Computed values

[r2SCAN with HSE06's shift] amorphous Hf95Al5 oxynitride with 50% N (remark: a learned potential made the glass): calculated optical band gap (Tauc) = 3.24 eV, n(633 nm) = 2.455
[r2SCAN with HSE06's shift] amorphous Nb50La29Hf21 oxide (remark: a learned potential made the glass): calculated optical band gap (Tauc) = 4.48 eV, n(633 nm) = 2.121
[r2SCAN with HSE06's shift] amorphous B43Al33Si24 oxynitride with 50% N (remark: a learned potential made the glass): calculated optical band gap (Tauc) = 4.96 eV, n(633 nm) = 1.768
[r2SCAN with HSE06's shift] Ge34S40Te26 glass (remark: a learned potential made the glass; this method failed a lab check: Tauc gap, between like materials): calculated optical band gap (Tauc) = 1.06 eV